## MgVO2 (R-3m)
DFT-HSE06 results
calculated band-gap energy: 3.25 eV

## Ba5NiO2 (I4/mmm)
DFT-r2SCAN results
calculated band-gap energy: 0.00 eV

## Tl2TeO6 (Pbcn)
DFT-HSE06 results
calculated band-gap energy: 0.85 eV

## Rb₄NaGeO₃(NH)(NH₂) (#15)
DFT-HSE06 results
calculated band-gap energy: 3.43 eV